Computed values

Crystal & Symmetry & System & Method & Remark & Result \\
\hline
wurtzite aluminium nitride & - & ($\mathrm{Sc_{Al}}$–$\mathrm{N_{i}}$) defect complex, charge +2, spin 1/2, about Cs symmetry, nucleus: Al with 4 N at 1.85 to 1.95 Å, 4.49 Å from the atom with the most spin, mean of 2 alike & DD-PBE0 on HSE06 geometries & - & ²⁷Al quadrupolar coupling constant -6.91 MHz; site spin magnetisation (Voronoi-cell integration) 0.002 electrons \\
interstitial O near the interface of amorphous Al2O3 on amorphous In3GaZn2O8 & - & 0.3 Å into the amorphous Al2O3 from interface 1, bonded to 3 Al at charge 0, bonded to 3 Al + 1 In at charge -2 & DFT-HSE06 & one site in one model; the defect moves or rebonds away from this site & net spin polarization N↑ − N↓ in charge state 0 0.00 Bohr magnetons; nearest-neighbor distance of the O atom, to Al, charge state 0 1.782 Å; net atomic charge on the O atom from IAO population analysis, charge state 0 -0.90 e \\
missing O atom near the interface of amorphous La$_{2}$O$_{3}$ with amorphous SiO$_{2}$ & - & d = 3.1 Å into a-La$_{2}$O$_{3}$ from interface 1, 4 La nearest neighbors, E$_{F}$ − E$_{V}$(a-La$_{2}$O$_{3}$) = 0, O$_{2}$-molecule chemical potential & DFT-HSE06 & one site in one model; a charge may be bound only by the small cell; not checked against measurements & defect formation energy in charge state -1 10.26 eV \\
fluorine-doped Ga$_{2}$O$_{3}$ in the α (R-3c) phase (F on 2.08% of O sites, 1.3×10²¹ F atoms per cm³) & - & neutral dopants arranged periodically, fixed undoped r2SCAN cell, without spin-orbit interaction & LAK on r2SCAN geometries & not checked against measurements & electron–dopant scattering potential (rms matrix element × cell volume) for states 0.70 Å⁻¹ apart and 1.31 eV from the band edge 34 eV Å³ \\
Br transfer from adsorbed SiBr$_{2}$I to the Mo/Si-terminated tetragonal MoSi$_{2}$(110) surface to give SiBrI* and Br* & - & - & harmonic transition-state theory on RPBE//rev-vdW-DF2 & - & log10 k$_{fwd}$ (s⁻¹) at 200 °C 11.6; log10 k$_{fwd}$ (s⁻¹) at 300 °C 11.7; log10 k$_{fwd}$ (s⁻¹) at 400 °C 11.8; log10 of the reverse reaction rate per site in s⁻¹ at unit coverages and 300 °C 9.8 \\
amorphous In-Zn oxide (In:Zn = 1:2) & - & O atom (bonded to 1 In and 3 Zn; 2.74 Å from the defect) at an O vacancy holding one H (charge -1; as H on metal; the missing O was bonded to 4 Zn; nearest metals Zn at 1.8 Å, Zn at 1.8 Å, Zn at 2.0 Å, Zn at 2.1 Å and Zn at 2.9 Å) & DFT-r2SCAN & not checked against measurements; a learned potential made the glass; it may ionize in a larger cell; metals trap two of the electrons, and in HSE06 such forms are almost never as stable as charge +1; without the cell's charged background, about 0.2 eV higher per unit of positive charge; with the core hole its sign may differ & initial-state chemical shift of the O 1s binding energy from its mean in the defect-free film -0.14 eV; initial-state O 1s core-level binding energy shift relative to the same atom in the defect-free structure 0.18 eV \\
Si(100)-(2×1):Cl with one Cl on each dimer atom & - & etch step (*Ge)(*Si)(*SiCl)SiCl + Cl(g) → (*Si)(*SiCl)SiCl2 + *Ge• (Cl• breaking the Si-Ge back bond, from the Si side; Ge in place of one of the site's Si neighbours), cell area 1.18 nm² & rev-vdW-DF2//r2SCAN+rVV10 & r2SCAN+rVV10 missed its lab check on barriers; its electronic state is in doubt; other bonds change too; semilocal DFT tends to lower or remove radicals' barriers; the etchant has already bound at the start; the path was followed in a higher electronic state; the saddle may be that of another motion & activation barrier from an intermediate 0.28 eV; overall activation energy, taken as the largest climb from any state to a later one 0.28 eV \\
α-Al2O3 & R-3c & Ca on Al's site next to F on O's site, charge +2, spin 1, about C1 symmetry, nucleus: F with 2 Al at 1.84 to 2.01 Å and 1 Ca at 2.10 Å, part of the defect, 5.7 Å from the atom with the most spin & DFT-HSE06 & - & site spin magnetisation (Voronoi-cell integration) 0.000 electrons \\
HI(ads) → H(ads) + I(ads) on CoSi$_{2}$(111) (Si termination) with 7.2 I nm⁻² preadsorbed & - & A = 1.12 nm² & harmonic transition-state theory on RPBE//rev-vdW-DF2 & the reactant is unbound in this method, so this means little & log10 k$_{fwd}$ (s⁻¹) at 200 °C 10.8; log10 k$_{fwd}$ (s⁻¹) at 300 °C 11.1; log10 k$_{fwd}$ (s⁻¹) at 400 °C 11.4 \\
amorphous In-Ga-Zn-O (In:Ga:Zn = 2:1:3) & - & O atom (bonded to 1 In, 1 Ga and 1 Zn; 3.61 Å from the defect) at interstitial H (charge +1; as a hydroxyl; nearest metals Ga at 2.4 Å, In at 2.5 Å, Zn at 2.6 Å, Zn at 2.7 Å and In at 3.2 Å) & DFT-r2SCAN & not checked against measurements; a learned potential made the glass; includes a lasting rearrangement of the glass; without the cell's charged background, about 0.2 eV higher per unit of positive charge; with the core hole its sign may differ & initial-state chemical shift of the O 1s binding energy from its mean in the defect-free film -0.18 eV; initial-state O 1s core-level binding energy shift relative to the same atom in the defect-free structure 0.08 eV \\
gas-phase addition reaction of MoO$_{2}$Cl$_{2}$ with HCOOH giving MoO(HCOO)(OH)Cl$_{2}$ & - & - & ωB97M-V//ωB97X-D3(BJ) & - & Eckart tunneling correction factor for the highest transition state at 100 °C 1; Eckart tunneling correction factor for the highest transition state at 200 °C 1; Eckart tunneling correction factor for the highest transition state at 300 °C 1; Eckart tunneling correction factor for the highest transition state at 400 °C 1 \\
the aqueous cleavage of the In-O bond of In(OH)2(H2O)-OGa(OH)2(H2O) (a cluster model of an oxide of In, Ga, Zn or Sn, such as IGZO or ITO) by H3PO4 & - & 3 further explicit waters, etchant at 1 mol/L, a path on which the metal first binds the new group & ωB97M-V/SMD//B3LYP-D4 & this method missed its lab check; the metal has fewer neighbors than in many solids, so may react far more easily than its film; the metal may hold too few waters; ωB97M-V's barriers on metals are below measured ones; forms with a further bridge, which can be much lower, were left out & ΔE‡_elec(gas) contribution to ΔG‡ (25 °C) 81.9 kJ/mol; continuum solvation term of the activation Gibbs energy ΔG‡ at 25 °C -36.5 kJ/mol; ZPE part of the Gibbs barrier (25 °C) -4.6 kJ/mol; thermal enthalpy part of the Gibbs energy barrier at 25 °C -2.6 kJ/mol; entropy correction (-TΔS) to the Gibbs activation energy at 25 °C 5.5 kJ/mol \\